DFT results

r2SCAN+rVV10 run on P42/nmc-phase ZrO2 with 3.12% Sr cation substitution, charge-compensated by vacancies on 1.56% of O sites, plus uncompensated vacancies on another 3.12% of O sites, fully relaxed, single Zr31SrO61 SQS (remark: not checked against measurements) finished: minimum pseudocubic lattice parameter = 5.096 angstrom, middle pseudocubic lattice parameter = 5.098 angstrom, maximum pseudocubic lattice parameter = 5.184 angstrom
DFT (LDA) run on aluminum- and vanadium-codoped HfO2, space group Pbcn (No. 60), cation-site fractions 3.12% Al and 3.12% V, fully relaxed, single Hf30AlVO64 SQS (remark: not checked against measurements) finished: minimum pseudocubic lattice parameter = 4.861 angstrom, middle pseudocubic lattice parameter = 5.109 angstrom, maximum pseudocubic lattice parameter = 5.607 angstrom
DFT (LDA) run on HfO2:(Al,Ta) in the polar Pca2₁ phase, on 6.25% and 6.25% of cation sites respectively, -2% biaxial strain relative to the polar phase's (001) plane, lowest-energy orientation for this phase, one Hf28Al2Ta2O64 SQS cell (remark: not checked against measurements) finished: minimum pseudocubic lattice parameter = 4.842 angstrom, middle pseudocubic lattice parameter = 5.075 angstrom, maximum pseudocubic lattice parameter = 5.190 angstrom
DFT (r2SCAN) run on Gd-substituted Pbca HfO2 (antipolar orthorhombic), Gd/(all cations) = 6.25%, compensating O vacancy site fraction = 1.56%, 0% biaxial strain relative to the polar phase's (111) plane, lowest-energy orientation for this phase, one Hf30Gd2O63 SQS cell (remark: not checked against measurements) finished: minimum pseudocubic lattice parameter = 5.058 angstrom, middle pseudocubic lattice parameter = 5.090 angstrom, maximum pseudocubic lattice parameter = 5.243 angstrom